DFT results

r2SCAN meta-GGA gives diffusion of the Al self-interstitial along the Σ3 (112)[1-10] symmetric tilt grain boundary in CsCl-type IrAl (remark: not checked against measurements; a path might leave an antisite behind; may depend on the cell's width) a migration barrier in the easiest direction minus the bulk's, plus the segregation energy of -2.56 eV.
HSE06-D3(BJ)//r²SCAN+rVV10 gives the reaction O-H* + Y(MeCp)3 → O-Y(MeCp)2* + MeCpH (first ligand exchange) on hydroxylated bixbyite Y$_2$O$_3$(111) with 3.1×10¹⁴ cm⁻² bridging OH groups (1.94 nm² cell) (remark: r2SCAN+rVV10 missed its lab check on barriers; a higher saddle may lie on the way) an E$_a$ from the adsorbed state of 1.14 eV, a ΔE‡ measured from the infinitely separated reactants of -0.78 eV and an E$_b$,rev referenced to the adsorbed products of 0.61 eV.
DD-PBE0 on HSE06 geometries gives Ti replacing Al paired with Hf replacing Al in wurtzite AlN (charge -1, spin 3/2, about C1 symmetry, nucleus: Al with 4 N at 1.85 to 1.92 Å, 2.93 Å from the atom with the most spin) (remark: the ground state is unsure) a quadrupole coupling constant C$_Q$(²⁷Al) of -4.36 MHz and a ∫(ρ↑ − ρ↓) dV over the atom's Voronoi cell of 0.115 electrons.
HSE06 hybrid DFT gives Ce replacing Zn in ordered ZnSe$_{0.25}$S$_{0.75}$ [P$\bar{4}$3m] (an ordered alloy) (remark: a further charge may be stable; not checked against measurements) a highest stable charge state of 1 e and a lowest thermodynamically stable charge state of 0.00 e.
r2SCAN meta-GGA gives Sc replacing Hf paired with Mg replacing Hf in monoclinic HfO$_2$ (in its lowest form at each charge) (remark: the supercell may bias an open shell's anisotropy; not checked against measurements) a slope of the defect formation energy versus biaxial strain in the (001) plane (tensile positive) for charge state 0 of 5 meV/% and a slope of defect formation energy vs. axial tensile strain, uniaxial stress in the [100] direction, q = 0 of -63 meV/%.
r²SCAN ΔSCF on r²SCAN+rVV10 geometries predicts that an F atom (in C5H2F6O2; bonded to C; one of 6 alike) of reacted hexafluoroacetylacetone (enol) (turned into C6H5F6O2 (with CH3 from the slab, on Si)) on amorphous SiO$_2$ bearing 4.1 silicon-bound CH$_3$ groups per square nanometer (coverage 0.69 per nm²) (remark: not checked against measurements; one small patch, and a learned potential made the glass; other products may be lower) has a core-level F 1s binding-energy shift relative to F bonded to C in gaseous Hhfac, a mean over 6 such atoms of -1.35 eV, an initial-state part of the F 1s shift (relative to F bonded to C in gaseous Hhfac, a mean over 6 such atoms) of -0.69 eV and a final-state (screening) part of the F 1s shift (relative to F bonded to C in gaseous Hhfac, a mean over 6 such atoms) of -0.66 eV.
optB88-vdW//rev-vdW-DF2 predicts that the reaction Ir(MeCp)(cod)* → Ir(cod)* + (MeCp)* on Ir(211) precovered with 1.1 (MeCp) per nm² (1.82 nm² cell, cod: 1,5-cyclooctadiene) (remark: the same calculation in rev-vdW-DF2 missed its lab check on clean surfaces' barriers; an adsorbate's ring lies on the surface, and has nearly left its metal) has an activation energy (E$_a$) relative to the adsorbed reactant state of 0.30 eV.
r2SCAN meta-GGA predicts that an O atom (bonded to 3 Ga; 3.07 Å from the defect) at interstitial H (charge -1; as a hydroxyl; nearest metals Ga at 2.4 Å, Zn at 2.7 Å, Ga at 2.7 Å, Ga at 3.0 Å and Zn at 3.1 Å) in gallium zinc oxide (amorphous, 2 Ga per 1 Zn) (remark: such values missed their lab check; a learned potential made the glass; metals trap two of the electrons) has a C_Q (e²qQ/h) of ¹⁷O of 4.14 MHz and an asymmetry η$_Q$ of the quadrupole coupling tensor of 0.64.